| crystal | symmetry | theory | result | lab value |
|---|---|---|---|---|
| ordered ZnSe0.25S0.75 | P-43m | DFT-r2SCAN | density ρ 4.46 g/cc; energy relative to competing phases 8 meV atom⁻¹; cohesive energy 3.10 eV/atom | - |
| LiMg2In | F-43m | DFT-r2SCAN | density ρ 3.42 g/cc; cohesive energy 2.03 eV/atom; N(EF) 0.281 per eV per atom | - |
| RaPdPb | P213 | r2SCAN+rVV10 | density ρ 9.13 g/cc; energy relative to competing phases 26 meV atom⁻¹; cohesive energy 3.68 eV/atom; N(EF) 0.21 per eV per atom | - |
| Tl2Pd3S4 | Fmmm | DFT-r2SCAN | density ρ 6.96 g/cc; energy relative to competing phases 19 meV atom⁻¹; cohesive energy 3.60 eV/atom | - |
| SrPd2Si2 | I4/mmm | DFT-r2SCAN | density ρ 6.40 g/cc; energy relative to competing phases -13 meV atom⁻¹; cohesive energy 4.63 eV/atom; N(EF) 0.53 per eV per atom | - |
| Ti2InN | P63/mmc | r2SCAN+rVV10 | density ρ 6.58 g/cc; energy relative to competing phases -54 meV atom⁻¹; cohesive energy 5.58 eV/atom; N(EF) 0.53 per eV per atom | density 6.54 g/cm³ (theoretical density from lattice parameters) |
| KAlS2 | Pna21 | DFT-r2SCAN | density ρ 2.13 g/cc; energy relative to competing phases 68 meV atom⁻¹; cohesive energy 4.05 eV/atom | - |
| Hf4N3 | R-3m | DFT-r2SCAN | density ρ 13.55 g/cc; energy relative to competing phases 7 meV atom⁻¹; cohesive energy 7.38 eV/atom; N(EF) 0.29 per eV per atom | - |
| CsKSnClF3 | P21/m | r2SCAN+rVV10 | density ρ 3.85 g/cc; energy relative to competing phases 63 meV atom⁻¹; cohesive energy 3.87 eV/atom | - |
| Tl4BaV2O8 | I41/a | r2SCAN+rVV10 | density ρ 7.18 g/cc; energy relative to competing phases 40 meV atom⁻¹; cohesive energy 5.04 eV/atom | - |
| ScCo2Si2 | I4/mmm | r2SCAN+rVV10 | density ρ 5.47 g/cc; energy relative to competing phases -52 meV atom⁻¹; cohesive energy 5.50 eV/atom; N(EF) 0.41 per eV per atom | - |
| CdCl2-type CdBr2 | R-3m | r2SCAN+rVV10 | density ρ 5.24 g/cc; energy relative to competing phases -110 meV atom⁻¹; cohesive energy 2.48 eV/atom | density 5.2 g/cm³ (298 K), cohesive energy 2.25 eV per atom (heats of formation) |
| Rb2HgO2 | I4/mmm | DFT-r2SCAN | density ρ 5.50 g/cc; energy relative to competing phases -248 meV atom⁻¹; cohesive energy 2.68 eV/atom | - |
| Li2TlO(OH) | Amm2 | rev-vdW-DF2 | density ρ 5.10 g/cc; energy relative to competing phases 24 meV atom⁻¹ | - |
| Ga2S3 | Imm2 | DFT-r2SCAN | density ρ 3.56 g/cc; energy relative to competing phases -29 meV atom⁻¹; cohesive energy 3.72 eV/atom | Ga2S3 (Cc): density 3.65 g/cm³ (298 K), cohesive energy 3.92 eV per atom (heats of formation) |
| Sc3O3(OH)2F | Pmn21 | DFT-r2SCAN | density ρ 3.45 g/cc; cohesive energy 6.02 eV/atom | - |
| LiPO3 | Cc | r2SCAN+rVV10 | density ρ 2.11 g/cc; energy relative to competing phases 32 meV atom⁻¹; cohesive energy 5.20 eV/atom | LiPO3 (monoclinic, P2/c): density 2.461 g/cm³ |
| K2Nb2Si3O12 | C2/c | DFT-r2SCAN | density ρ 3.37 g/cc; energy relative to competing phases 69 meV atom⁻¹; cohesive energy 6.15 eV/atom | - |
| GaAlSb2 | R3m | r2SCAN+rVV10 | density ρ 4.90 g/cc; energy relative to competing phases 3 meV atom⁻¹; cohesive energy 3.31 eV/atom | - |
| La3Ge | Pm-3m | DFT-r2SCAN | density ρ 6.96 g/cc; energy relative to competing phases 121 meV atom⁻¹; cohesive energy 4.37 eV/atom; N(EF) 1.30 per eV per atom | - |
| CsNO3 | Pmmn | r2SCAN+rVV10 | density ρ 3.87 g/cc; energy relative to competing phases -148 meV atom⁻¹; cohesive energy 3.96 eV/atom | CsNO3 (P31): density 3.635 g/cm³ (X-ray) |
| Sc3Sb | Pm-3m | DFT-PBEsol | density ρ 4.90 g/cc; N(EF) 1.19 per eV per atom | - |
| KGeBr3 | R-3 | r2SCAN+rVV10 | density ρ 3.27 g/cc; cohesive energy 3.00 eV/atom | - |
| Sr2IrSiC6 | P-6m2 | DFT-r2SCAN | density ρ 5.24 g/cc; energy relative to competing phases -15 meV atom⁻¹; cohesive energy 6.44 eV/atom; N(EF) 0.32 per eV per atom | - |